DFT results

crystal & symmetry & system & method & result \\
\hline
rhombohedral AlAgS₂ & R3m, rhombohedral & - & LAK & median energy of the optical transitions 6.653 eV \\
monoclinic Al₄InBP₆ & Cm, monoclinic & - & r2SCAN & median energy of the optical transitions 5.120 eV \\
triclinic ordered CsAl₀.₅Ga₀.₅C₂O₆ & P1̄, triclinic & +2% [100] uniaxial strain & rMGGAC & median energy of the optical transitions 13.98 eV \\
tetragonal CdAs₂ & I4₁22, tetragonal & biaxially strained by -1% in the (110) plane & r2SCAN & median energy of the optical transitions 3.374 eV; energy relative to the unstrained cell 1.976 meV/atom; mean in-plane stress, positive in tension -1.120 GPa \\
orthorhombic ordered Mg₀.₅Cd₀.₅Se & Amm2, orthorhombic & - & r2SCAN & median energy of the optical transitions 6.041 eV \\
orthorhombic ordered In₀.₂₅Al₀.₇₅As₀.₇₅P₀.₂₅ & Amm2, orthorhombic & - & WC & median energy of the optical transitions 4.115 eV \\
stannite-type ZnCu₂GeS₄ & - & under +4.5% shear between [001] and [100] & PBEsol & median energy of the optical transitions 4.226 eV; energy relative to the unstrained cell 5.759 meV/atom; shear stress 2.241 GPa \\
monoclinic HgCa₂O₂I₂ & C2/m, monoclinic & - & HLE17 & median energy of the optical transitions 6.898 eV \\
BaSrLaTaO6 & Cm & - & PBEsol & median energy of the optical transitions 7.771 eV \\
monoclinic Ta₂O₅ & C2/m, monoclinic & at p = 6 GPa & r2SCAN & median energy of the optical transitions 7.456 eV \\
tetragonal CClN & I4mm, tetragonal & at p = 2 GPa & rev-vdW-DF2 & median energy of the optical transitions 8.211 eV \\
BiSeCl & P21/m & - & r2SCAN+D3(BJ) & median energy of the optical transitions 4.550 eV \\